Within PBE, PbCdSSe (11-20) in R3m (d_slab = 8.5 Å) is found to have a mean distance to the closest neighbouring atom of 2.585 Å, a distance between the top and bottom atomic planes of the slab of 6.542 Å and a smallest interatomic separation of 2.442 Å.
MnCoS2 (10-10) in P-3m1 (d_slab = 5.7 Å) was studied in PBEsol, where its mean distance to the closest neighbouring atom equals 2.223 Å, its distance between the top and bottom atomic planes of the slab equals 4.542 Å and its smallest interatomic separation equals 2.185 Å.
A sheet of iron monosulfide in P4/nmm (thickness 1 layer) was studied in PBE+D3(BJ), where its mean distance to the closest neighbouring atom equals 2.161 Å, its thickness d from the bottommost to the topmost atom equals 2.446 Å and its unit-cell parameter a equals 3.563 Å.
A sheet of Al2TeSe was studied in r²SCAN, where its mean distance to the closest neighbouring atom equals 2.520 Å, its thickness d from the bottommost to the topmost atom equals 5.234 Å, its unit-cell parameter a equals 3.935 Å, its b-axis length equals 20.36 Å and its mean bond length at the Al site for 4-fold coordination equals 2.568 Å.
Within PBEsol, a (010) film of FeTe2 (about 9 Å thick, with Se for the outermost Te) is found to have a mean distance to the closest neighbouring atom of 2.433 Å, a thickness d from the bottommost to the topmost atom of 7.698 Å and a distance from a substituent to the closest unsubstituted atom of the slab of 2.342 Å.
Within PBE, LiPt (11-20) in P-6m2 (d_slab = 6.9 Å) is found to have a mean distance to the closest neighbouring atom of 2.612 Å, a distance between the top and bottom atomic planes of the slab of 6.125 Å and a smallest interatomic separation of 2.518 Å.
PtPdCo2 (110) in Pmmm (d_slab = 8.7 Å) was studied in PBE, where its mean distance to the closest neighbouring atom equals 2.540 Å, its distance between the top and bottom atomic planes of the slab equals 6.668 Å and its smallest interatomic separation equals 2.456 Å.
Within r²SCAN, the (010) surface of MgZnO2 in C2/m (7.5 Å film) is found to have a mean distance to the closest neighbouring atom of 2.033 Å, a distance between the top and bottom atomic planes of the slab of 5.967 Å and a smallest interatomic separation of 1.968 Å.
Within LDA, the (110) surface plane of low cristobalite (silicon(IV) oxide) (d_slab = 10.5 Å) is found to have a mean distance to the closest neighbouring atom of 1.604 Å, a distance between the top and bottom atomic planes of the slab of 10.34 Å and a smallest interatomic separation of 1.467 Å.
Within PBEsol, ScCoSi (010) in Pnma (d_slab = 7.9 Å) is found to have a mean distance to the closest neighbouring atom of 2.370 Å, a distance between the top and bottom atomic planes of the slab of 6.110 Å and a smallest interatomic separation of 2.236 Å.
hcp nickel (10-10) in P63/mmc (d_slab = 12.9 Å) was studied in PBE, where its mean distance to the closest neighbouring atom equals 2.453 Å, its distance between the top and bottom atomic planes of the slab equals 11.25 Å and its smallest interatomic separation equals 2.411 Å.
CrB-type calcium monosilicide (001) (d_slab = 15.6 Å) was studied in PBE, where its mean distance to the closest neighbouring atom equals 2.747 Å, its distance between the top and bottom atomic planes of the slab equals 14.11 Å and its smallest interatomic separation equals 2.390 Å.
Within PBE, MnPd4Zn (010) in P21/m (d_slab = 8.3 Å) (remark: not the ground state) is found to have a mean distance to the closest neighbouring atom of 2.590 Å, a distance between the top and bottom atomic planes of the slab of 6.274 Å and a smallest interatomic separation of 2.544 Å.
Within PBE, the (010) surface of monoclinic ZrO2 in P21/c (5.2 Å film) is found to have a mean distance to the closest neighbouring atom of 1.980 Å, a distance between the top and bottom atomic planes of the slab of 4.154 Å and a smallest interatomic separation of 1.935 Å.
Ga4AlAs5 (11-20) in Cm (d_slab = 6.0 Å) was studied in r²SCAN, where its mean distance to the closest neighbouring atom equals 2.439 Å, its distance between the top and bottom atomic planes of the slab equals 4.478 Å and its smallest interatomic separation equals 2.420 Å.
Within PBE, VNbCN (11-20) in P3m1 (d_slab = 4.4 Å) is found to have a mean distance to the closest neighbouring atom of 1.997 Å, a distance between the top and bottom atomic planes of the slab of 2.877 Å and a smallest interatomic separation of 1.902 Å.